Computed values

We ran phonons alone in r2SCAN, at 300 K on FeSi-type PdGa and found that its mean free path of electrons at 300 K in r2SCAN is 12.0 nm.